Si-doped Σ13 (510)[001] symmetric tilt GB in fcc Al, replacing Al, 0.82 solute atoms per nm² by PBEsol + Landauer transport (remark: the same calculation in r2SCAN missed its lab check on pure metals' clean boundaries; may not be converged) => excess specific resistance relative to the clean boundary -0.008 fΩ m², AR 0.260 fΩ m², R̄ 28.5 %, Landauer conductance per unit cross-sectional area 1.096 ×10¹⁵ S/m²
fcc Ir Σ9 (114)[11̄0] symmetrical tilt grain boundary containing P, replacing Ir, 3.19 solute atoms per nm² by PBEsol + Landauer transport (remark: the same calculation in r2SCAN missed its lab check on pure metals' clean boundaries; a lower structure may exist; may not be converged) => excess specific resistance relative to the clean boundary 0.173 fΩ m², AR 0.716 fΩ m², R̄ 59.7 %, Landauer conductance per unit cross-sectional area 0.8333 ×10¹⁵ S/m²
P-decorated Σ27 (115)[11̄0] STGB in face-centered cubic Cu, replacing Cu, 3.01 solute atoms per nm² by r2SCAN + Landauer transport (remark: this method missed its lab check on pure metals' clean boundaries; may depend on the cell's size; may not be converged; the boundary changed form in its last relaxation) => excess specific resistance relative to the clean boundary 0.236 fΩ m², AR 0.358 fΩ m², R̄ 28.8 %, Landauer conductance per unit cross-sectional area 0.8050 ×10¹⁵ S/m²
Mg at the Σ3 (111) symmetric tilt boundary about [11̄0] in bcc W, replacing W, 5.75 solute atoms per nm² by PBEsol + SOC + Landauer transport (remark: the same calculation in r2SCAN missed its lab check on pure metals' clean boundaries; may not be converged) => excess specific resistance relative to the clean boundary 1.01 fΩ m², AR 2.45 fΩ m², R̄ 66.0 %, Landauer conductance per unit cross-sectional area 0.2697 ×10¹⁵ S/m²
S solute at a symmetric Σ11 (113)/[11̄0] tilt boundary in BCC Mo, interstitial solute, areal density 3.04 nm⁻² by PBEsol + Landauer transport (remark: the same calculation in r2SCAN missed its lab check on pure metals' clean boundaries; the solute changed the boundary's structure; may not be converged) => excess specific resistance relative to the clean boundary 0.281 fΩ m², AR 1.10 fΩ m², R̄ 58.0 %, Landauer conductance per unit cross-sectional area 0.5283 ×10¹⁵ S/m²
Ti substituting for Sc at the Σ11 (113)[1-10] symmetric tilt grain boundary in L12 Al3Sc, 1.81 solute atoms per nm² by LAK + Landauer transport (remark: the same calculation in r2SCAN missed its lab check on pure metals' clean boundaries; may not be converged) => excess specific resistance relative to the clean boundary -0.070 fΩ m², AR 1.70 fΩ m², R̄ 49.3 %, Landauer conductance per unit cross-sectional area 0.2893 ×10¹⁵ S/m²
C54 TiSi₂ (131) twin boundary with Mg substituting for Ti, 1.37 at./nm² of solute, a < b < c by r2SCAN + Landauer transport (remark: this method missed its lab check on pure metals' clean boundaries; may not be converged) => excess specific resistance relative to the clean boundary 0.030 fΩ m², AR 1.97 fΩ m², R̄ 55.2 %, Landauer conductance per unit cross-sectional area 0.2796 ×10¹⁵ S/m²
Ag at the Σ7 (0001) twist grain boundary in hcp Ru, substituting for Ru, 0.75 solute atoms per nm² by LAK + Landauer transport (remark: the same calculation in r2SCAN missed its lab check on pure metals' clean boundaries; may not be converged) => excess specific resistance relative to the clean boundary 0.006 fΩ m², AR 0.639 fΩ m², R̄ 52.0 %, Landauer conductance per unit cross-sectional area 0.8134 ×10¹⁵ S/m²
fcc Rh Σ9 (114)[11̄0] symmetrical tilt grain boundary containing Sn, replacing Rh, 0.82 solute atoms per nm² by r2SCAN + Landauer transport (remark: this method missed its lab check on pure metals' clean boundaries; may not be converged) => excess specific resistance relative to the clean boundary 0.049 fΩ m², AR 0.458 fΩ m², R̄ 52.1 %, Landauer conductance per unit cross-sectional area 1.137 ×10¹⁵ S/m²